- wolframite-type scandium orthoniobate [P2/c, No. 13], (110) face, d_slab = 11.0 Å: DFT (LDA) (remark: doubtful: it includes the strain energy of another functional's geometry) specific surface energy 1.74 J m-2
- magnesium cadmium zinc selenide (Mg2CdZn2Se5) [Imm2, No. 44], (100) face, d_slab = 4.1 Å: HISS CBM depth below vacuum 3.09 eV
- zinc telluride (ZnTe) [Pmmn, No. 59], (001) face, d_slab = 8.6 Å: DFT-r2SCAN specific surface energy 0.83 J m-2 [lab value: ZnTe (F-43m): surface energy 0.56 J/m² ((110) face, fracture energy, fracture experiments)]
- AgBSe2 [I-42d], (110) surface, 10.0 Å film: DFT-r2SCAN CBM depth below vacuum 3.70 eV
- InBi [I4/m], neutral Bi vacancy, 24-atom cell: DFT-r2SCAN average outward displacement of the defect's nearest neighbors 0.079 Å, max. displacement of host atoms 0.395 Å
- Ag3Cu [P4/mmm], (110) surface, 8.0 Å film: MS1 workfunction 4.14 eV
- intermetallic Zr2Zn2GaAl, (11-20)-cut slab, ca. 8 Å thick, outermost aluminum exchanged for tin: DFT-PBEsol density of states within about 0.2 eV of the Fermi energy 0.566 states/eV per atom
- intermetallic PtCoRh4Al6 [Amm2, No. 38]: GAM density of states within about 0.4 eV of the Fermi energy 0.381 states/eV per atom